Computed values

Q: What does r2SCAN+rVV10//rev-vdW-DF2 give for the surface reaction Ti(CH3)Cl3_ads → Ti(CH2)Cl3_ads + H_ads on TiN(100), N/Ti termination (remark: the same calculation in rev-vdW-DF2 missed its lab check)?
A: The intrinsic activation energy of the surface step, from the adsorbed reactant is 1.42 eV and the apparent activation barrier, referenced to the gas-phase reactant is -2.51 eV.

Q: What does rev-vdW-DF2 give for AlHCl* → AlH* + Cl* on the Al-terminated RuAl(100) surface (remark: this method missed its lab check)?
A: The intrinsic activation energy of the surface step, from the adsorbed reactant is 0.48 eV.

Q: What does r2SCAN+rVV10//rev-vdW-DF2 give for the elementary step IrCl(CO)2* + * → IrCl(CO)* + CO* on Ir(111) (remark: the same calculation in rev-vdW-DF2 missed its lab check)?
A: The intrinsic activation energy of the surface step, from the adsorbed reactant is 0.40 eV.

Task: estimate the optB88-vdW//rev-vdW-DF2 result for the elementary step CHNH* + * → CH* + NH* on Si-terminated TiSi2(111) in the C54 phase (remark: the same calculation in rev-vdW-DF2 missed its lab check; the surface itself rearranges).
Answer: intrinsic activation energy of the surface step, from the adsorbed reactant 1.04 eV

Q: What does rev-vdW-DF2 give for Rh(CH3NC(CH3)NCH2)(CO)2(ads) → Rh(CO)2(ads) + CH3NC(CH3)NCH2(ads) on Rh(111) (remark: this method missed its lab check; a bond is so stretched that an adsorbate may be little more than its pieces; a ligand is bound by another atom than usual)?
A: The intrinsic activation energy of the surface step, from the adsorbed reactant is 0.38 eV.

Task: estimate the r2SCAN+rVV10//rev-vdW-DF2 result for the reaction SiH2I* → SiHI* + H* on Si-terminated tetragonal MoSi2(112) (remark: the same calculation in rev-vdW-DF2 missed its lab check).
Answer: intrinsic activation energy of the surface step, from the adsorbed reactant 0.66 eV

Q: What does rev-vdW-DF2 give for the surface reaction AlF(ads) → Al(ads) + F(ads) on Mo(110) (remark: this method missed its lab check)?
A: The intrinsic activation energy of the surface step, from the adsorbed reactant is 1.14 eV and the apparent activation barrier, referenced to the gas-phase reactant is -1.40 eV.

Task: estimate the r2SCAN+rVV10//rev-vdW-DF2 result for the elementary step SiH2OC(CF3)(CHC(CF3)(O))* → SiHOC(CF3)(CHC(CF3)(O))* + H* over the Ru(0001) slab (remark: the same calculation in rev-vdW-DF2 missed its lab check).
Answer: intrinsic activation energy of the surface step, from the adsorbed reactant 0.07 eV

Q: What does r2SCAN+rVV10//rev-vdW-DF2 give for the reaction Mo((CH3)3CNH)(NH3)* → Mo((CH3)3CN)(NH3)* + H* on Mo/N-terminated β-Mo2N(001) (remark: the same calculation in rev-vdW-DF2 missed its lab check; the program warned about an electronic state; the barrier may be too low, as DFT didn't follow the whole path)?
A: The intrinsic activation energy of the surface step, from the adsorbed reactant is 1.15 eV.

Q: What does r2SCAN+rVV10//rev-vdW-DF2 give for the surface reaction CH3NCH(O)O_ads → CH3NCHO_ads + O_ads on single-crystal Cu(111) (remark: the same calculation in rev-vdW-DF2 missed its lab check)?
A: The intrinsic activation energy of the surface step, from the adsorbed reactant is 0.20 eV.

Q: What does RPBE//rev-vdW-DF2 give for the surface reaction CH3C_ads → CH2C_ads + H_ads on single-crystal W(110)?
A: The intrinsic activation energy of the surface step, from the adsorbed reactant is 0.72 eV.

Q: What does optB88-vdW//rev-vdW-DF2 give for HCHO* dissociation to HCO* + H* on the (110) face of the γ phase of TiAl, Al-terminated (remark: the same calculation in rev-vdW-DF2 missed its lab check)?
A: The intrinsic activation energy of the surface step, from the adsorbed reactant is 0.87 eV and the apparent activation barrier, referenced to the gas-phase reactant is -1.38 eV.